First-principles data

* Ti2V10CrMo3 [Pmmm]: hybrid DFT (HSE06) density of states within about 0.4 eV of the Fermi level 1.093 states/eV per atom, energy of mixing from TiV5Mo2 and TiV5Cr2 in the I4/mmm structure 2.605 meV/atom
* yttrium zinc telluride Y6ZnTe2 [P-62m]: DFT (r2SCAN) density of states within about 0.4 eV of the Fermi level 1.165 states/eV per atom
* LaAl3Si [I4mm], Ga substituting for Al (5-fold site), 1 in 15: vdW-DF-cx density of states within about 0.4 eV of the Fermi level 0.450 states/eV per atom
* Zr2TiNi9 intermetallic [P4/mmm], neutral zirconium vacancy defect, supercell size: 48 atoms: TM (remark: doubtful: the average over energy may be far from the value at the Fermi level itself, and can even change the other way) density of states within about 0.4 eV of the Fermi level 0.644 states/eV per atom
* Ti2NbCo3 [Imma]: hybrid DFT (HSE06) density of states within about 0.4 eV of the Fermi level 0.352 states/eV per atom
* Pt5Se9Te [P3m1], neutral selenium vacancy defect (site 3 of 9), supercell size: 45 atoms: rVV10 density of states within about 0.4 eV of the Fermi level 0.332 states/eV per atom
* AuAsTe [Pnma]: revTPSS density of states within about 0.4 eV of the Fermi level 0.298 states/eV per atom
* SrRuO3 [C2221]: DFT (PBEsol) density of states within about 0.4 eV of the Fermi level 0.602 states/eV per atom
* Be17Zr2 intermetallic [R-3m], neutral zirconium vacancy defect, supercell size: 38 atoms: DFT (LDA) density of states within about 0.4 eV of the Fermi level 0.184 states/eV per atom
* TiNbCAs [P-3m1], carbon-site boron (next to 6 Nb), 1 out of 8: HISS density of states within about 0.4 eV of the Fermi level 0.191 states/eV per atom
* Ti2ZnAl3 [P2/m]: hybrid DFT (HSE06) density of states within about 0.4 eV of the Fermi level 0.335 states/eV per atom
* magnesium lanthanum silicide MgLaSi2 [I4_1/amd]: optB88-vdW density of states within about 0.4 eV of the Fermi level 0.230 states/eV per atom
* iron boride Fe7B3 [P6_3mc], neutral boron-on-iron antisite (site 1 of 3), supercell size: 40 atoms: DFT (r2SCAN) density of states within about 0.4 eV of the Fermi level 0.460 states/eV per atom, spin polarisation near the Fermi level -36.50 %, net spin moment of the cell 61.87 μB, largest spin moment on one atom 2.631 μB
* TaNi3Pd3Al [Fmm2]: DFT (r2SCAN) density of states within about 0.4 eV of the Fermi level 0.283 states/eV per atom, energy of mixing from TaPd6Al and TaNi6Al in the P4/mmm structure 55.65 meV/atom
* tantalum niobium germanide TaNbGe4 [C2/m], neutral tantalum-on-niobium antisite, supercell size: 48 atoms: hybrid DFT (HSE06) density of states within about 0.4 eV of the Fermi level 0.237 states/eV per atom
* titanium cobalt silicide TiCoSi [P31m], silicon-site rhenium (next to 6 Co and 3 Ti), 1 out of 9: r2SCAN+rVV10+SOC density of states within about 0.4 eV of the Fermi level 0.731 states/eV per atom